Simulation summary

Q: What does r2SCAN+U+rVV10 give for CaMnI4 in C2/m?
A: The mean Bader atomic volume of calcium is 14.2 Å³, the mean Bader atomic volume of manganese is 14.0 Å³ and the mean Bader atomic volume of iodine is 48.4 Å³.

Q: What does r2SCAN+rVV10 give for Cl6Hg2KTl in C2/c?
A: The mean Bader atomic volume of potassium is 20.4 Å³, the mean Bader atomic volume of thallium is 28.8 Å³, the mean Bader atomic volume of mercury is 23.0 Å³ and the mean Bader atomic volume of chlorine is 30.5 Å³.

Task: estimate the DFT-r2SCAN result for As2CoIrZr2 in Pm.
Answer: mean Bader atomic volume of zirconium 13.9 Å³, mean Bader atomic volume of cobalt 14.5 Å³, mean Bader atomic volume of iridium 22.0 Å³ and mean Bader atomic volume of arsenic 21.1 Å³

Q: What does DFT-r2SCAN give for CrPd2Pt in I-4m2?
A: The mean Bader atomic volume of chromium is 10.2 Å³, the mean Bader atomic volume of palladium is 15.3 Å³ and the mean Bader atomic volume of platinum is 18.1 Å³.

Task: estimate the r2SCAN+rVV10 result for CsGdSiS4 in P212121.
Answer: mean Bader atomic volume of cesium 38.1 Å³, mean Bader atomic volume of gadolinium 16.8 Å³, mean Bader atomic volume of silicon 5.4 Å³ and mean Bader atomic volume of sulfur 31.6 Å³

Q: What does DFT-r2SCAN give for LuO2Rb in P63/mmc?
A: The mean Bader atomic volume of rubidium is 22.0 Å³, the mean Bader atomic volume of lutetium is 12.2 Å³ and the mean Bader atomic volume of oxygen is 15.3 Å³.

Task: estimate the DFT-r2SCAN result for CuMgRh2 in P4/mmm.
Answer: mean Bader atomic volume of magnesium 4.8 Å³, mean Bader atomic volume of rhodium 18.9 Å³ and mean Bader atomic volume of copper 11.6 Å³

Q: What does DFT-r2SCAN give for CuFeNi in P4/nmm?
A: The mean Bader atomic volume of iron is 11.2 Å³, the mean Bader atomic volume of nickel is 11.4 Å³ and the mean Bader atomic volume of copper is 11.1 Å³.

Q: What does r2SCAN+U give for double perovskite Ca2MnO6W?
A: The mean Bader atomic volume of calcium is 11.5 Å³, the mean Bader atomic volume of manganese is 9.5 Å³, the mean Bader atomic volume of tungsten is 8.4 Å³ and the mean Bader atomic volume of oxygen is 13.2 Å³.

Q: What does r2SCAN+rVV10 give for Ba3Rh4Sb4 in Immm?
A: The mean Bader atomic volume of barium is 26.0 Å³, the mean Bader atomic volume of rhodium is 24.0 Å³ and the mean Bader atomic volume of antimony is 27.6 Å³.

Task: estimate the DFT-r2SCAN result for Mg8NiCu2 in C2/m.
Answer: mean Bader atomic volume of magnesium 8.0 Å³, mean Bader atomic volume of nickel 49.1 Å³ and mean Bader atomic volume of copper 43.4 Å³

Task: estimate the DFT-r2SCAN result for AsCuPd3 in P21/m.
Answer: mean Bader atomic volume of palladium 15.7 Å³, mean Bader atomic volume of copper 11.3 Å³ and mean Bader atomic volume of arsenic 14.7 Å³

Task: estimate the DFT-r2SCAN result for CrMn6N2Sn in P4/mmm.
Answer: mean Bader atomic volume of chromium 12.6 Å³, mean Bader atomic volume of manganese 12.6 Å³, mean Bader atomic volume of tin 23.0 Å³ and mean Bader atomic volume of nitrogen 10.1 Å³

Task: estimate the DFT-r2SCAN result for GaPd4Si3Y2 in P-4m2.
Answer: mean Bader atomic volume of yttrium 15.4 Å³, mean Bader atomic volume of palladium 20.5 Å³, mean Bader atomic volume of gallium 14.5 Å³ and mean Bader atomic volume of silicon 15.4 Å³

Task: estimate the r2SCAN+U result for CuMgO4Pd in Imma.
Answer: mean Bader atomic volume of copper 9.2 Å³, mean Bader atomic volume of magnesium 5.4 Å³, mean Bader atomic volume of palladium 10.7 Å³ and mean Bader atomic volume of oxygen 13.0 Å³

Q: What does r2SCAN+rVV10 give for I6Na3Y in C2?
A: The mean Bader atomic volume of sodium is 10.0 Å³, the mean Bader atomic volume of yttrium is 15.9 Å³ and the mean Bader atomic volume of iodine is 54.0 Å³.

Task: estimate the DFT-r2SCAN result for Hf2Pd9Al in P4/mmm.
Answer: mean Bader atomic volume of hafnium 12.3 Å³, mean Bader atomic volume of palladium 16.9 Å³ and mean Bader atomic volume of aluminum 8.1 Å³

Task: estimate the r2SCAN+rVV10 result for Ac2LiSe6U in R3.
Answer: mean Bader atomic volume of lithium 3.6 Å³, mean Bader atomic volume of actinium 27.2 Å³, mean Bader atomic volume of uranium 19.0 Å³ and mean Bader atomic volume of selenium 33.9 Å³

Task: estimate the DFT-r2SCAN result for CuIrMgSc in F-43m.
Answer: mean Bader atomic volume of scandium 10.1 Å³, mean Bader atomic volume of magnesium 5.4 Å³, mean Bader atomic volume of iridium 29.8 Å³ and mean Bader atomic volume of copper 18.1 Å³

Q: What does DFT-r2SCAN give for HfCo2SiC in Cmcm?
A: The mean Bader atomic volume of hafnium is 12.3 Å³, the mean Bader atomic volume of cobalt is 11.6 Å³, the mean Bader atomic volume of silicon is 12.3 Å³ and the mean Bader atomic volume of carbon is 11.3 Å³.

Q: What does DFT-r2SCAN give for TaZnZr2 in Pmmm?
A: The mean Bader atomic volume of zirconium is 16.7 Å³, the mean Bader atomic volume of tantalum is 24.3 Å³ and the mean Bader atomic volume of zinc is 20.3 Å³.

Task: estimate the DFT-r2SCAN result for Tb3WO6(BO3) in P63.
Answer: mean Bader atomic volume of terbium 13.5 Å³, mean Bader atomic volume of tungsten 8.8 Å³, mean Bader atomic volume of boron 1.4 Å³ and mean Bader atomic volume of oxygen 12.9 Å³

Task: estimate the r2SCAN+rVV10 result for RhSr4 in Cmmm.
Answer: mean Bader atomic volume of strontium 40.9 Å³ and mean Bader atomic volume of rhodium 56.3 Å³

Q: What does DFT-r2SCAN give for CoGa2La6 in P-62m?
A: The mean Bader atomic volume of lanthanum is 28.0 Å³, the mean Bader atomic volume of cobalt is 22.9 Å³ and the mean Bader atomic volume of gallium is 32.7 Å³.